{"formula": "Ti₈C₅O₃", "sg": "R-3m", "xc": "DFT (r2SCAN)", "interband ε_2 at 3 eV": 9.4, "interband ε_2 at 5 eV": 9.9}
{"formula": "TlBaO₂Br", "sg": "Cmcm", "xc": "r2SCAN shifted to the HSE06 gap", "refractive index extrapolated to infinite wavelength": 2.02, "optical dielectric constant": 4.07, "index of refraction n for 589 nm light": 2.07, "long-wavelength Δn": 0.215, "refractive-index anisotropy at 589 nm": 0.234, "V-number": 26}
{"formula": "Sc2Co4Ga3", "sg": "Cmce", "xc": "DFT (r2SCAN)", "per-atom electron population of the occupied Ga(4p) states": 2.6, "centre of gravity of the occupied Ga 4p states with respect to the Fermi energy [eV]": -3.33}
{"formula": "Na₂LaInCl₆", "sg": "R3", "xc": "r2SCAN+rVV10", "per-atom electron population of the occupied Cl(3p) states": 5.5, "occupied Cl 3p band centre relative to the VBM [eV]": -2.45}
{"formula": "FrAcSe₂", "sg": "R-3m", "xc": "r2SCAN+rVV10", "atomic volume [Å³ per atom]": 39.1}
{"formula": "SrSnTe₂", "sg": "P4/mmm", "xc": "r2SCAN+rVV10", "second-order elastic constant C11 [GPa]": 73.8, "second-order elastic constant C12 [GPa]": 40.5, "second-order elastic constant C13 [GPa]": 9.0, "second-order elastic constant C33 [GPa]": 105, "second-order elastic constant C44 [GPa]": 11.5, "second-order elastic constant C66 [GPa]": 49.7}
{"formula": "Zr5Si2As2", "sg": "Cmce", "xc": "DFT (r2SCAN)", "formation energy [eV atom⁻¹]": -1.14}
{"formula": "V₃CoRu₂", "sg": "P4/mmm", "xc": "DFT (r2SCAN)", "absolute value of the nuclear quadrupole coupling constant of ruthenium [MHz]": 8.38, "frequency of the uppermost Ru NQR line [MHz]": 2.51}
{"formula": "Nb₂Se₃S", "sg": "P3m1", "xc": "r2SCAN+rVV10", "wavelength at the reflectance minimum [nm]": 620, "R at the reflectance dip [%]": 31}
{"formula": "CeScBr₆", "sg": "P-31m", "xc": "r2SCAN+rVV10", "first-neighbor distance r(Sc–Br) [angstrom]": 2.66, "first-neighbor distance r(Ce–Br) [angstrom]": 2.92}
{"formula": "CaCrO(PO₄)", "sg": "C2/c", "xc": "r2SCAN+U", "compression modulus [GPa]": 128}
{"formula": "La3YN4", "sg": "Pm-3m", "xc": "DFT (r2SCAN)", "r2SCAN E_g w/o SOC [eV]": 0.12}
{"formula": "CsPbBr₃ (cesium lead bromide)", "sg": "P4/mbm", "xc": "r2SCAN+rVV10", "per-atom electron population of the occupied Cs(5p) states": 6.0, "occupied Cs 5p band centre relative to the VBM [eV]": -7.92, "per-atom electron population of the occupied Pb(6s) states": 2.0, "occupied Pb 6s band centre relative to the VBM [eV]": -7.10, "per-atom electron population of the occupied Pb(6p) states": 1.4, "per-atom electron population of the occupied Br(4p) states": 5.5}
{"formula": "Pd4Pt4Sb", "sg": "I4/mmm", "xc": "DFT (r2SCAN)", "PDOS(E_F) of palladium 4d orbitals per eV per atom of Pd": 0.77, "PDOS(E_F) of platinum 5d orbitals per eV per atom of Pt": 1.06, "PDOS(E_F) of antimony 5s orbitals per eV per atom of Sb": 0.11, "PDOS(E_F) of antimony 5p orbitals per eV per atom of Sb": 0.16}
{"formula": "Sc₂PtSi₂", "sg": "Immm", "xc": "DFT (r2SCAN)", "per-atom electron population of the occupied Sc(3d) states": 1.9, "centre of gravity of the occupied Sc 3d states with respect to the Fermi energy [eV]": -1.92, "per-atom electron population of the occupied Pt(5d) states": 8.9, "centre of gravity of the occupied Pt 5d states with respect to the Fermi energy [eV]": -4.45, "per-atom electron population of the occupied Si(3p) states": 3.1, "centre of gravity of the occupied Si 3p states with respect to the Fermi energy [eV]": -3.73}
{"formula": "In₂GaI₃", "sg": "Immm", "xc": "r2SCAN+rVV10", "m_e* [m_e]": 0.29}
{"formula": "Ta₅Sb₄", "sg": "I4/m", "xc": "DFT (r2SCAN)", "per-atom electron population of the occupied Ta(5d) states": 4.2, "centre of gravity of the occupied Ta 5d states with respect to the Fermi energy [eV]": -2.34, "per-atom electron population of the occupied Sb(5s) states": 1.6, "centre of gravity of the occupied Sb 5s states with respect to the Fermi energy [eV]": -9.92, "per-atom electron population of the occupied Sb(5p) states": 3.4, "centre of gravity of the occupied Sb 5p states with respect to the Fermi energy [eV]": -3.67}
{"formula": "La4Ni3Pt", "sg": "Pmm2", "xc": "DFT (r2SCAN)", "Drude plasma energy ħΩ_p [eV]": 4.33, "Fermi-surface rms average of v_F [×10⁵ m/s]": 4.66, "ρ_0 × λ [×10⁻¹⁶ Ω m²]": 12.8, "lowest free-carrier plasma energy [eV]": 3.25, "largest principal plasma frequency [eV]": 5.09, "resistivity × MFP along the best axis [×10⁻¹⁶ Ω m²]": 9.45}
{"formula": "ZrMn3Rh4", "sg": "Im-3m", "xc": "DFT (r2SCAN)", "average Bader volume of Zr [Å^3]": 11.9, "average Bader volume of Mn [Å^3]": 11.1, "average Bader volume of Rh [Å^3]": 18.6}
{"formula": "NbOIBr2", "sg": "C2", "xc": "r2SCAN+rVV10", "effective mass of holes in the b direction [m_e]": 0.96, "hole effective mass at 9° from the normal to the ab plane [m_e]": 5.2, "hole effective mass at 9° from the a axis [m_e]": 14}
{"formula": "Y₆SbAs₂Se₃", "sg": "C2/m", "xc": "r2SCAN+rVV10", "PDOS(E_F) of yttrium 4d orbitals per eV per atom of Y": 0.56, "PDOS(E_F) of antimony 5s orbitals per eV per atom of Sb": 0.005, "PDOS(E_F) of antimony 5p orbitals per eV per atom of Sb": 0.12, "PDOS(E_F) of arsenic 4s orbitals per eV per atom of As": 0.003, "PDOS(E_F) of arsenic 4p orbitals per eV per atom of As": 0.061, "PDOS(E_F) of selenium 4p orbitals per eV per atom of Se": 0.072}
{"formula": "C9H13NO6S", "sg": "P21", "xc": "r2SCAN+rVV10", "ΔE_hull [meV/atom]": 149, "cohesive energy [eV atom⁻¹]": 4.68, "density [g/cm³]": 1.59}
{"formula": "Sc2PtIn8", "sg": "P4/mmm", "xc": "DFT (r2SCAN)", "g(E_F) [per eV per atom]": 0.39}
{"formula": "CaCO₃ (calcium carbonate)", "sg": "P-1", "lab value": "CaCO3 (R-3c): Young's modulus 88.3 GPa (polycrystal, compacted powder, extrapolated to zero porosity, four-point beam bending); CaCO3 (calcite, R-3c): shear modulus 30.6 GPa (isotropic polycrystalline average), Poisson's ratio 0.31 (isotropic average), density 2.72 g/cm³, bulk modulus 69 GPa (298 K)", "xc": "DFT (r2SCAN)", "modulus of rigidity (G) [GPa]": 29.5, "Young's modulus [GPa]": 76.7, "Poisson's ratio σ": 0.30, "density [g/cm³]": 2.77, "bulk modulus −V(∂P/∂V) [GPa]": 55.1, "A_U": 4.0}